Compound; Space group; Case; Theory; Remark; A_iso(¹³C) [MHz]; Dipolar ¹³C hyperfine coupling constant T (A∥ = a_iso + 2T) [MHz]; N↑ − N↓ in the atom's Voronoi cell [electrons]
3C-SiC; F-43m; N on C's site next to a vacancy of Si, 3C polytype, charge 0, spin 3/2, about C3v symmetry, nucleus: C with 4 Si at 1.88 to 1.90 Å, 2.91 Å from the atom with the most spin, mean of 3 alike; PBEsol on HSE06 geometries; "a state with opposed spins is lower; not HSE06's ground state"; 5.32; 1.82; 0.050